crystal, symmetry, case, theory, remark, result
the reaction N2H4* → NH2NH* + H* on Ru(0001) precovered with 1.3 dmbd per nm², -, "1.59 nm² cell, dmbd: 2,3-dimethylbutadiene", rev-vdW-DF2, -, "N–H distance in the transition state, breaking bond 1.49 Å; magnitude of the TS imaginary frequency with the slab atoms held fixed 1232 cm-1; q_ads(TS), net Bader charge -0.19 e; zero-point energy correction to the forward activation energy -0.26 eV"
amorphous ternary oxide containing indium and zinc in a mole ratio of 1 to 5, -, "O atom (bonded to 4 Zn; 3.91 Å from the defect) at an O vacancy with one H 2.3 Å away (charge -1; as H on metal; the missing O was bonded to 1 In and 4 Zn; the metals nearest to the vacant site are Zn at 1.5 Å, Zn at 1.7 Å, Zn at 2.0 Å, Zn at 2.4 Å and In at 2.4 Å)", r2SCAN, "such values missed their lab check; a learned potential made the glass; it may ionize in a larger cell; metals trap two of the electrons, and in HSE06 such forms are almost never as stable as charge +1", ¹⁷O quadrupolar coupling constant C_Q -1.99 MHz; quadrupolar asymmetry 0.52
Si, Fd3̄m, "silver replacing silicon at the Shockley partial of 90° character, Burgers vector 1/6⟨112⟩, line along ⟨110⟩, glide plane (111), core structure: glide set, with the double-period reconstruction, one defect per 15.4 Å of line", HSE06 on r²SCAN geometries, not checked against measurements, "charge transition level ε(-1/-2) in the bulk, relative to the VBM 1.13 eV"
wurtzite GaN with Zn on 8.33% of the cation sites and Zr on 8.33% of the cation sites, -, "(0001) film at -2% biaxial strain, one quasi-random Ga40Zn4Zr4N48 cell, lowest unconstrained path found for polarization reversal in 48 formula units", HSE06 on r²SCAN+rVV10 geometries, -, calculated bandgap (at the transition state) 2.9 eV
amorphous ZrF4, -, "reaction Zr(NMe2)4* → Zr vacancy + Zr(NMe2)4(g) at a top Zr atom (originally bonded to 6 F), 1.39 nm² cell", rev-vdW-DF2//r²SCAN+rVV10, not checked against measurements; a state may be metastable; one site of one small amorphous model, energy to desorb the etch product 2.09 eV
IrO2, P42/mnm, "dissolved Li, rich limits set by the pure elements or spontaneous vacancies, ignoring other compounds", PBEsol on r²SCAN geometries, the same calculation in r2SCAN missed its lab check; this route is in doubt, "equilibrium E_a for Ir-vacancy-assisted diffusion from the ground-state site, Ir-rich 7.32 eV; activation energy for Ir-vacancy-mediated diffusion at equilibrium under O-rich conditions, referenced to the most stable site 4.67 eV"
(O₂)_i in amorphous In–Ga–Zn–O (In:Ga:Zn = 1:1:2), -, "at a site beside a void where it rests at charge 0 as a triplet O2 molecule, with O bonded to Zn at 2.38 Å, Zn at 2.41 Å, and O bonded to no metal", HSE06 (relaxed in HSE06), "a learned potential made the glass; not checked against measurements, and a related check on crystals missed; one site in one model", effective U parameter (correlation energy) -0.12 eV
amorphous In-Ga-Zn-O (In:Ga:Zn = 1:3:6), -, "O atom (of a hydroxyl; neighbours Zn at 1.97 Å (which has 4 O), Zn at 2.07 Å (4 O), In at 2.34 Å (6 O); H at 0.993 Å; 0.99 Å from the defect) at interstitial H (charge +1; as a hydroxyl; nearest metals Zn at 2.3 Å, Zn at 2.4 Å, Zn at 2.5 Å, Zn at 2.6 Å and In at 2.8 Å), 1 eV smearing, energy calibration from the experimental ZnO peak position", r²SCAN with half a core hole, not checked against measurements; a learned potential made the glass; includes a lasting rearrangement of the glass, "σ_peak (O K-edge absorption, 1st of 4 peaks) 0.90 Mb; O K-edge XAS intensity at the top of peak 2 of 4 (as a cross section) 1.34 Mb; photoabsorption cross-section σ at the 3rd of 4 O K-edge peaks 0.63 Mb; oxygen K-edge X-ray absorption cross section at peak 4 of 4 0.51 Mb"
"monoclinic Hf₀.₅Zr₀.₅O₂, space group P21/c, with Y on 9.38% and V on 9.38% of cation sites", -, "σ = 0, single SQS configuration, Hf₁₃Zr₁₃Y₃V₃O₆₄", PBEsol, -, "mean strain-clamped static permittivity, electronic plus ionic 23.1; smallest eigenvalue of the static ε_r tensor at zero strain change 18.3; second-largest principal static permittivity at constant strain 24.4; largest principal low-frequency dielectric constant, clamped (fixed strain) 26.7"
SiH₃CH₃* dissociation into SiH₂CH₃* and H* on Si-terminated TaSi₂(101̄2) with 15.7 preadsorbed F atoms per nm², -, in-plane cell area 1.53 nm², harmonic transition-state theory on RPBE//rev-vdW-DF2, the layer has a lower arrangement that the search missed; the surface itself rearranges; counts from the reactant's rearranged layer; the search may have missed a lower arrangement of the layer; may include a further rebuilding of the surface; any barrier to entering the layer is left out, log10 of the unblocked reaction probability per gas-surface encounter at 300 °C (no blocking by the layer) -15.8
the reaction SiH3CH3* → CH3* + SiH3* on Si-terminated MnP-type RhSi(011) (axes b < a < c) precovered with 4.4 CH2CHCH2 per nm², -, 1.58 nm² cell, harmonic transition-state theory on rev-vdW-DF2, "this method missed its lab check on clean surfaces' barriers; the barrier may be too high, as the path starts above the reactants' lowest state; the layer rearranges into a higher form than its reference, and a lower one may exist", log10 k_f(200 °C) in s⁻¹ -32.8; log10 k_f(300 °C) in s⁻¹ -25.1; log10 k_f(400 °C) in s⁻¹ -19.8; log10 of the unblocked reaction probability per gas-surface encounter at 300 °C (no blocking by the layer) -37.7
amorphous SiO_x network with stoichiometry x = 1.75 (represented by Si₄₀O₇₀), -, "one He atom, site of lowest insertion energy in one supercell, nearest atom of the unperturbed glass 3.12 Å from its center, tightest contact He–O 3.12 Å", rev-vdW-DF2 on r²SCAN+rVV10 geometries, not checked against measurements; the glass is a bond-switching model; a structure isn't fully relaxed, "solution energy (relative to the free gas, negative if bound) -0.05 eV"
Y_i in a-Si:H ([H] = 10 at.%), -, "charge: +1, configurational average over supercells", r²SCAN+rVV10 on r²SCAN geometries, "not checked against measurements; a learned potential made the glass; a saddle is unconfirmed; the glass settles at the lowest site, which raises the barrier", activation barrier for moving 10 Å from the ground-state site 2.26 eV
interstitial H in amorphous In-Si-Zn oxide (In:Si:Zn = 3:1:2), -, 145-atom sample no. 5, HISS, "a learned potential made the glass; the activation energy is too high, to judge by measurements on In-Ga-Zn oxides", "activation energy for long-range migration out of the deepest trap site, charge +1 1.41 eV"
TiN(001)/a-HfO₂/a-SiO₂/TiN(001) with 1.7 nm⁻² of excess O, -, N atom (bonded to 6 Ti at 2.09 to 2.17 Å; 2.9 Å from the defect's centre; 2.1 Å into the electrode from the electrode's outer plane against the amorphous HfO2) at O on N's site (in the electrode's outer plane against the amorphous HfO2) in a stack, PBEsol ΔSCF on r²SCAN geometries, "atoms' shifts narrowly missed their lab check; one small model of the interface; the stack has a lower, rebuilt form", "Fermi-level-referenced N 1s binding energy (calibrated with one measured line) 397.53 eV; E_B(N 1s) − mean E_B(N 1s, defect-free electrode interior) 0.13 eV; initial-state N 1s CLS vs. the mean electrode-interior line without the defect 0.09 eV; final-state contribution to the N 1s core-level shift relative to the mean line inside the electrode without the defect 0.04 eV"
wet-chemical Ge-Si bond oxidation in SiGe (GeH(SiH₃)(OH)-SiH₃ cluster) by aqueous H₂O₂ containing HCl, -, "extra explicit H2O: 3, etchant: 1 M and preassociated, oxidation: multistep", PBE0-D3(BJ)/SMD//B3LYP-D4, this method missed its lab check; ωB97M-V's barriers for Ge and SiGe are far above those from measured etch rates, "activation free energy at 25 °C (largest rise from the reactants or any earlier minimum) 88.6 kJ mol⁻¹; log10 k (Eyring, per bond, k in s⁻¹, 25 °C, 1 M preassociated etchant) -2.7"